* CsCuF6Rb (C2, #5): r2SCAN hole effective mass along [101] 4.9 m_e